Calculated properties

r2SCAN+rVV10 gives MgZn3Te3Se in Amm2 a formation energy of -0.7 eV per atom.
HSE gives tetragonal Mg5PdGa in P4/mmm (remark: doubtful: it includes the strain energy of another functional's geometry) a formation energy of -0.3 eV per atom.
HSE predicts that cubic ordered Mg0.5Cd0.5Pd in Fm-3m (remark: doubtful: it includes the strain energy of another functional's geometry) has a formation energy of -0.7 eV per atom.
r2SCAN+D3(BJ) predicts that Rh3Zn2In in P4/mmm has a formation energy of -0.5 eV per atom.
GGA-PBEsol predicts that tetragonal Au2AlBSe4 in I-4 has a formation energy of -0.2 eV per atom.
HSE predicts that Au2Ag2Al in I4/mmm has a formation energy of -0.2 eV per atom.
GGA-PBEsol predicts that Ag2Zn3Al3 in R32 has a formation energy of 0.0 eV per atom.
r2SCAN+D3(BJ)-ATM+SOC gives tetragonal Zr3AuZn2 in P4mm a formation energy of -0.3 eV per atom.
PET-OMat-S (machine-learned potential) gives orthorhombic AlBAsSb in Pmm2 a formation energy of 0.2 eV per atom.
MS2 gives orthorhombic BaTe3 in Cmcm (remark: doubtful: it includes the strain energy of another functional's geometry) a formation energy of -0.9 eV per atom.
r²SCAN predicts that monoclinic LiO2Cl in C2/c has a formation energy of -0.7 eV per atom.
HSE gives tetragonal NbWAl in I4mm (remark: doubtful: it includes the strain energy of another functional's geometry) a formation energy of -0.1 eV per atom.